{"compound": "orthorhombic F₇SbZn", "space_group": "Imma", "system": "holes", "method": "r²SCAN + SOC", "thermopower S with 1e+18 carriers/cm³ at 900 K [μV/K]": 750, "thermopower S with 1e+19 carriers/cm³ at 900 K [μV/K]": 552, "thermopower S with 1e+20 carriers/cm³ at 900 K [μV/K]": 354, "thermopower S with 1e+21 carriers/cm³ at 900 K [μV/K]": 160}
{"compound": "BaCaSi", "space_group": "Pnma", "method": "r2SCAN meta-GGA", "phonon cut-off frequency ν_max [1/cm]": 254, "frequency of the uppermost LO branch as q → 0 [1/cm]": 254, "mean phonon frequency [1/cm]": 137, "Debye temperature from the mean phonon frequency [K]": 262, "largest gap in the phonon spectrum [1/cm]": 11, "zero-point energy (ZPE) [meV/atom]": 25.4}
{"compound": "orthorhombic AsGePZn", "space_group": "I2₁2₁2₁", "system": "electrons", "method": "HSE06 + SOC", "maximum power factor per unit relaxation time (PF/τ) at 300 K [×10¹⁰ W/(m K² s)]": 21, "maximum power factor per unit relaxation time (PF/τ) at 600 K [×10¹⁰ W/(m K² s)]": 67, "maximum power factor per unit relaxation time (PF/τ) at 900 K [×10¹⁰ W/(m K² s)]": 120}
{"compound": "Li4TaN3", "space_group": "Ibca", "system": "at 600 K", "method": "r2SCAN meta-GGA", "lattice thermal conductivity [W/mK]": 3.3, "lattice thermal conductivity κl in the absence of isotopic disorder [W/mK]": 3.3, "lattice thermal conductivity κL for 100 nm grains [W/mK]": 2.7, "lattice thermal diffusivity (D_lat) [mm²/s]": 0.92, "CV per unit volume [MJ/(m³ K)]": 3.60, "heat-capacity-weighted phonon–phonon linewidth in per cent of frequency": 4.2}